1. orthorhombic SnIrO4 (space group #65): DFT (r2SCAN) net moment 0.00 μB/atom
2. tetragonal Ag2MgGeS4 (space group #111): DFT (r2SCAN) net moment 0.00 μB/atom
3. rhombohedral Sn3Se4 (space group #166): optB86b-vdW net moment 0.00 μB/atom
4. monoclinic Ca2V3O8 (space group #12): r2SCAN+U+rVV10 (remark: the magnetic order is undecided) net moment 0.23 μB/atom
5. rhombohedral LaMoN3 (space group #161): hybrid DFT (HSE06) net moment 0.00 μB/atom
6. cubic perovskite KUO3: DFT (r2SCAN) net moment 0.00 μB/atom
7. triclinic Ni7PdSi8 (space group #2): DFT (r2SCAN) net moment 0.00 μB/atom
8. rhombohedral TlSbTe2 (space group #166): DFT (r2SCAN) net moment 0.00 μB/atom
9. orthorhombic HfMnSi (space group #62): DFT (r2SCAN) net moment 0.00 μB/atom
10. rhombohedral Cs4SrSn3Se9 (space group #146): r2SCAN+rVV10 net moment 0.00 μB/atom
11. tetragonal Cu2GaAlTe4 (space group #82): DFT (r2SCAN) net moment 0.00 μB/atom
12. Ba2P2TeO9 (space group P-1): r2SCAN+rVV10 net moment 0.00 μB/atom
13. hexagonal Sr3GaN3 (space group #176): DFT (r2SCAN) net moment 0.00 μB/atom
14. rhombohedral HfZr3C2 (space group #166): DFT (r2SCAN) net moment 0.00 μB/atom
15. tetragonal ZrSiPo (space group #129): r2SCAN+rVV10 net moment 0.00 μB/atom
16. orthorhombic ZrPt2Cu (space group #59): DFT (r2SCAN) net moment 0.00 μB/atom
17. orthorhombic Cu2CdSiS4 (space group #31): hybrid DFT (HSE06) net moment 0.00 μB/atom
18. cubic Ti6Ga2C (space group #225): DFT (r2SCAN) net moment 0.33 μB/atom
19. hexagonal CoNb3S6 (space group #182): DFT (r2SCAN) net moment 0.00 μB/atom
20. RaSbO2Br (space group Cmcm): r2SCAN+rVV10 net moment 0.00 μB/atom
21. monoclinic In2AlAsSe2S (space group #8): r2SCAN+rVV10 net moment 0.00 μB/atom
22. AgHg2GaS4 (space group I-42m): DFT (r2SCAN) net moment 0.00 μB/atom
23. orthorhombic NaV2O4 (space group #59): r2SCAN+U (remark: the magnetic order is undecided) net moment 0.43 μB/atom
24. tetragonal LaPd2Ga2 (space group #129): DFT (r2SCAN) net moment 0.00 μB/atom
25. rhombohedral Bi2GeS4 (space group #166): rev-vdW-DF2 net moment 0.00 μB/atom
26. cubic Mg3GaN (space group #221): DFT (r2SCAN) net moment 0.00 μB/atom
27. Ra3In2O5F2 (space group I4/mmm): DFT (r2SCAN) net moment 0.00 μB/atom
28. tetragonal K2HgSiTe4 (space group #121): r2SCAN+rVV10 net moment 0.00 μB/atom
29. Ca2Ti3O8 (space group C2/m): DFT (r2SCAN) net moment 0.00 μB/atom
30. Zr2Ni7 (space group C2/m): DFT (r2SCAN) net moment 0.00 μB/atom
31. orthorhombic Ca2Rh5B4 (space group #69): DFT (r2SCAN) net moment 0.00 μB/atom
32. rhombohedral Mn6Co6Ga3Ge (space group #166): DFT (r2SCAN) (remark: the magnetic order is undecided) net moment 0.75 μB/atom